Computed values

With r²SCAN+U+rVV10, we obtain for C6H12K2MnN8O16 (P-1) a site-projected magnetic moment of Mn of 4.24 Bohr magnetons.
Calculations on CuPS3 (C2/m) with r²SCAN+rVV10 yield a site-projected magnetic moment of Cu of 0.38 Bohr magnetons.
Calculations on monoclinic C6H12ClCuNO5 (Cc) with r²SCAN+rVV10 yield a site-projected magnetic moment of N of 0.04 Bohr magnetons, a site-projected magnetic moment of Cu of 0.65 Bohr magnetons and a site-projected magnetic moment of Cl of 0.06 Bohr magnetons.
Calculations on Rh2AuIn (P4/mmm) with DFT (r2SCAN) yield a site-projected magnetic moment of Rh of 0.34 Bohr magnetons and a site-projected magnetic moment of Au of 0.07 Bohr magnetons.
Calculations on NaCuCdF6 (P-31c) with DFT (r2SCAN) yield a site-projected magnetic moment of Cu of 1.22 Bohr magnetons and a site-projected magnetic moment of F of 0.13 Bohr magnetons.
With DFT (r2SCAN), we obtain for hexagonal Ta2Fe3Co (P63/mmc) a site-projected magnetic moment of Ta of -0.18 Bohr magnetons, a site-projected magnetic moment of Fe of 2.48 Bohr magnetons and a site-projected magnetic moment of Co of 1.76 Bohr magnetons.
With DFT (r2SCAN), we obtain for tetragonal CmSiO4 (I41/amd) a Cm magnetic moment of 6.04 Bohr magnetons and a site-projected magnetic moment of O of -0.12 Bohr magnetons.
Calculations on orthorhombic HfTi (Cmcm) with DFT (r2SCAN) yield a site-projected magnetic moment of Hf of -0.05 Bohr magnetons and a site-projected magnetic moment of Ti of 0.20 Bohr magnetons.
Calculations on NiPt2Cu (I4/mmm) with DFT (r2SCAN) yield a site-projected magnetic moment of Ni of 1.10 Bohr magnetons, a site-projected magnetic moment of Pt of 0.29 Bohr magnetons and a site-projected magnetic moment of Cu of 0.05 Bohr magnetons.
Calculations on CeNiZn (P-62m) with DFT (r2SCAN) yield a site-projected magnetic moment of Ce of 0.37 Bohr magnetons.
With r²SCAN+rVV10, we obtain for rhombohedral Na2TlPuBr6 (R3) a site-projected magnetic moment of Pu of 4.81 Bohr magnetons.
With DFT (r2SCAN), we obtain for orthorhombic Y3CoSn2 (Pnma) a site-projected magnetic moment of Co of 1.46 Bohr magnetons.
With r²SCAN+U+rVV10, we obtain for trigonal Mn3SeI7 (P3m1) a site-projected magnetic moment of Mn of 4.27 Bohr magnetons and a site-projected magnetic moment of Se of -0.39 Bohr magnetons.
Calculations on tetragonal Ni2RuPt (I-4m2) with DFT (r2SCAN) yield a site-projected magnetic moment of Ru of 0.49 Bohr magnetons and a site-projected magnetic moment of Pt of 0.11 Bohr magnetons.
Calculations on monoclinic KCo(HCO2)3 (potassium cobalt formate) (C2/c) with r²SCAN+U yield a site-projected magnetic moment of Co of 2.65 Bohr magnetons.
Calculations on rhombohedral Y3CmZr4O14 (R-3m) with DFT (r2SCAN) yield a Cm magnetic moment of 6.42 Bohr magnetons.
Calculations on rhombohedral Sr4Ce3PaN8 (R-3m) with DFT (r2SCAN) yield a site-projected magnetic moment of Ce of 0.31 Bohr magnetons.
Calculations on Sc3MgFe8 (R3m) with DFT (r2SCAN) yield a site-projected magnetic moment of Mg of -0.19 Bohr magnetons.
Calculations on FeTi3(PO4)6 (R3) with r²SCAN+U yield a site-projected magnetic moment of Fe of 4.07 Bohr magnetons.
Calculations on orthorhombic MnSbTe3 (Pnma) with r²SCAN+rVV10 yield a site-projected magnetic moment of Mn of 4.04 Bohr magnetons and a site-projected magnetic moment of Sb of 0.05 Bohr magnetons.
Calculations on orthorhombic ZrTi5Co6 (Cmmm) with DFT (r2SCAN) yield a site-projected magnetic moment of Zr of -0.17 Bohr magnetons.
Calculations on monoclinic Ag4CuPd3O8 (C2/m) with DFT (r2SCAN) yield a site-projected magnetic moment of Cu of -0.03 Bohr magnetons.
With DFT (r2SCAN), we obtain for orthorhombic YFe4Si2 (Pnnm) a site-projected magnetic moment of Y of -0.11 Bohr magnetons and a site-projected magnetic moment of Si of -0.07 Bohr magnetons.
Calculations on rhombohedral CuFeF6 (R-3) with r²SCAN+U yield a site-projected magnetic moment of Cu of -1.20 Bohr magnetons and a site-projected magnetic moment of Fe of 4.02 Bohr magnetons.
Calculations on hexagonal La6MnSb2 (P-62m) with r²SCAN+rVV10 yield a site-projected magnetic moment of Mn of -4.05 Bohr magnetons.
Calculations on cubic FeIrCuGa (F-43m) with DFT (r2SCAN) yield a site-projected magnetic moment of Fe of 3.07 Bohr magnetons and a site-projected magnetic moment of Ir of 0.27 Bohr magnetons.
Calculations on tetragonal La2Mn3IrSi4 (P-4m2) with DFT (r2SCAN) yield a site-projected magnetic moment of Ir of 0.10 Bohr magnetons.